Calculated properties

Compound & Case & Functional & Remark & Result \\
\hline
alpha-quartz SiO$_2$ & Si vacancy paired with substitutional F on the O site, charge 0, C1 symmetry, local vibrational mode: the 2nd highest of 2, mainly a stretch of Si-F, in a phonon gap & DFT (r2SCAN) & its lab check passed, but had no case like this & mode frequency (harmonic) 960 cm-1; harmonic frequency with one ²⁸Si atom 1.57 Å from the defect's F replaced by ³⁰Si 947 cm-1 \\
Si-I & F interstitial defect paired with B on a lattice site, charge 0, C1 but nearly Cs symmetry, local vibrational mode: the 3rd highest of 4 & HSE06 at r2SCAN's lattice & - & harmonic frequency calculated in the 64-atom host supercell with one k-point 619 cm-1 \\